Simulation summary

[GGA-PBEsol] hafnium zirconium titanium nitride (Hf2Zr3TiN6) (Cm): formation energy per atom = -1.95 eV per atom
[DFT-LDA] Ni5Li4Ga intermetallic (P4/m) (remark: doubtful: it includes the strain energy of another functional's geometry): formation energy per atom = 0.01 eV per atom
[WC] Al2TaCo3 (Cm) (remark: doubtful: it includes the strain energy of another functional's geometry): formation energy per atom = -0.23 eV per atom
[GGA-PBE] Pb2AsVO6 (Pmm2): formation energy per atom = -1.49 eV per atom
[GGA-PBEsol] beryllium zinc selenide (BeZn2Se3) (Immm): formation energy per atom = -0.35 eV per atom
[DFT-LDA] ordered HfRuAs0.5P0.5 (P-6): formation energy per atom = -0.99 eV per atom
[GGA-PBE] Ta2WCN2 (Amm2): formation energy per atom = -0.73 eV per atom
[GGA-PBE] ordered CrW0.5Mo0.5N2 (P3m1) (remark: doubtful: it includes the strain energy of another functional's geometry): formation energy per atom = -0.45 eV per atom
[rVV10] AlB5Sb6 (P-62m): formation energy per atom = 0.84 eV per atom
[revPBE] hexagonal tungstic oxide (P6/mmm) (remark: doubtful: it includes the strain energy of another functional's geometry): formation energy per atom = -2.02 eV per atom; vs measured: WO3 (phase not stated): formation enthalpy -836.8 kJ/mol (298 K, nonstoichiometric compound)
[rev-vdW-DF2] Ga2SbI (P-6m2): formation energy per atom = -0.11 eV per atom
[GGA-PBEsol] chromium nickel antimonide (CrNiSb) (P-62m): formation energy per atom = 0.07 eV per atom
[GGA-PBE] MoGeSi (Cm): formation energy per atom = -0.24 eV per atom
[DFT-LDA] SnSi2 (Cm): formation energy per atom = 0.11 eV per atom
[PBE+D3(BJ)] BiScO3 (bismuth scandate) (Pmm2): formation energy per atom = -2.27 eV per atom
[GGA-PBEsol] ordered In0.5Ga0.5Te (I222) (remark: doubtful: it includes the strain energy of another functional's geometry): formation energy per atom = -0.20 eV per atom